First-principles data

When orthorhombic Na3Al2(PO4)2F3 (Cmc2_1, no. 36) is calculated with HSE, the computed direct gap Eg^dir is 6.76 eV and the computed Eg^SOC is 6.75 eV.
We ran HSE on cubic Rb2CuAsCl6 (Fm-3m, no. 225) and found that its computed direct gap Eg^dir is 2.74 eV and its computed Eg^SOC is 1.45 eV.
We ran HSE on trigonal Cd2Ru(CN)6 (P-31m, no. 162) and found that its computed direct gap Eg^dir is 4.04 eV and its computed Eg^SOC is 3.98 eV.
We ran r2SCAN+rVV10 on tetragonal K5AgI4 (I4/mmm, no. 139) and found that its computed direct gap Eg^dir is 2.20 eV and its computed Eg^SOC is 1.94 eV.
We ran HSE on Cs2AgNbSe4 (Fddd) and found that its computed direct gap Eg^dir is 2.80 eV and its computed Eg^SOC is 2.65 eV.
We ran r2SCAN+rVV10 on tetragonal PmGdO2I2 (P4mm, no. 99) (remark: 4f levels left out) and found that its computed direct gap Eg^dir is 3.71 eV and its computed Eg^SOC is 3.28 eV.
Measurements on PbSe (Fm-3m) find a smallest direct gap of 0.29 eV (rocksalt, 300 K, direct) and a band gap of 0.27 eV (cubic, 300 K). When rock-salt PbSe (Fm-3m) is calculated with HSE, the computed direct gap Eg^dir is 0.72 eV, the computed Eg^SOC is 0.15 eV and the computed direct band gap with SOC is 0.15 eV.
We ran HSE on monoclinic La2MnRhO6 (C2/m, no. 12) and found that its computed direct gap Eg^dir is 1.67 eV.
When TlZnSbF6 (P3) is calculated with HSE, the computed direct gap Eg^dir is 5.64 eV, the computed Eg^SOC is 5.18 eV and the computed direct band gap with SOC is 5.48 eV.
When orthorhombic CsNa3I4 (Cmmm, no. 65) is calculated with HSE, the computed direct gap Eg^dir is 4.33 eV, the computed Eg^SOC is 4.00 eV and the computed direct band gap with SOC is 4.00 eV.
When triclinic C12H12BIN2O3 (P-1, no. 2) is calculated with HSE, the computed direct gap Eg^dir is 3.61 eV, the computed Eg^SOC is 3.47 eV and the computed direct band gap with SOC is 3.55 eV.
We ran HSE on triclinic C13H14ClN3O3 (P-1, no. 2) and found that its computed direct gap Eg^dir is 4.38 eV and its computed Eg^SOC is 4.38 eV.
When monoclinic Na2PbRhF8 (P2/m, no. 10) is calculated with HSE, the computed direct gap Eg^dir is 1.63 eV.
When monoclinic MgCd(AsO4)F (C2/c, no. 15) is calculated with HSE, the computed direct gap Eg^dir is 4.44 eV and the computed Eg^SOC is 4.44 eV.
When monoclinic MnInSnCl5 (C2/c, no. 15) is calculated with r2SCAN+U+rVV10, the computed direct gap Eg^dir is 3.40 eV and the computed Eg^SOC is 3.14 eV.
When trigonal NaLiGeF6 (P312, no. 149) is calculated with r²SCAN, the computed direct gap Eg^dir is 7.52 eV.